Ta substituting for Ge (6-fold site) in titanite-type CaGe2O5 (C2/c) (1 in 8) was studied in r²SCAN, where its lattice constant a equals 6.592 Å, its lattice constant b equals 8.910 Å, its lattice constant c equals 7.037 Å, its mean distance from the doped site to its 6 nearest neighbours equals 1.994 Å and its change in volume per atom equals 3.931 %. Sn2In2Ag5 (P-1, triclinic) was studied in GGA-PBEsol, where its lattice constant a equals 3.097 Å, its lattice constant b equals 5.407 Å, its lattice constant c equals 11.50 Å, its density equals 9.240 g/cm³, its mean distance to the nearest neighbour equals 2.856 Å and its shortest distance between two atoms equals 2.842 Å.